Computed values

* Ti2NiAl (100) surface in I4/mmm, No. 139, thickness t = 6.2 Å: PBEsol near-Fermi-level density of states (DOS, window half-width ≈ 0.2 eV) 1.246 states/eV per atom
* NbRh5In4 in P4/mmm: HISS near-Fermi-level density of states (DOS, window half-width ≈ 0.2 eV) 0.396 states/eV per atom
* La2AgGa2 in P4/mbm, (100) surface, 7.1 Å film: MS-B86bl near-Fermi-level density of states (DOS, window half-width ≈ 0.2 eV) 1.111 states/eV per atom
* AuGeTe4, thin (100)-oriented layer, ≈10-Å-thick layer, indices in the ordered crystal's lattice basis: LDA near-Fermi-level density of states (DOS, window half-width ≈ 0.2 eV) 0.614 states/eV per atom
* Nb4Au (001) surface in C2/m, No. 12, thickness t = 10.8 Å: r2SCAN near-Fermi-level density of states (DOS, window half-width ≈ 0.2 eV) 1.008 states/eV per atom
* Co2N, thin (100)-oriented layer, with a thickness of about 8 Å: r2SCAN near-Fermi-level density of states (DOS, window half-width ≈ 0.2 eV) 0.911 states/eV per atom
* CaCuAs (11-20) surface in P-6m2, No. 187, thickness t = 6.1 Å: LDA near-Fermi-level density of states (DOS, window half-width ≈ 0.2 eV) 0.163 states/eV per atom
* YB2C2 (101) surface in I4/mcm, No. 140, thickness t = 8.5 Å: HSE06 near-Fermi-level density of states (DOS, window half-width ≈ 0.2 eV) 0.137 states/eV per atom
* Zr6N2O (001) surface in Pnnm, No. 58, thickness t = 4.9 Å: r2SCAN near-Fermi-level density of states (DOS, window half-width ≈ 0.2 eV) 0.608 states/eV per atom
* HfNbSnS6 in P312, sheet, 2 layers: r2SCAN+D3(BJ) near-Fermi-level density of states (DOS, window half-width ≈ 0.2 eV) 0.235 states/eV per atom
* Mg3IrGa3Ge2 in P-62m, No. 189: r2SCAN+rVV10 near-Fermi-level density of states (DOS, window half-width ≈ 0.2 eV) 0.364 states/eV per atom
* IrF4 in Fdd2, No. 43: PBEsol near-Fermi-level density of states (DOS, window half-width ≈ 0.2 eV) 0.685 states/eV per atom, electron spin polarization in an energy window around EF -89.78 %, largest on-site spin moment 0.505 μ_B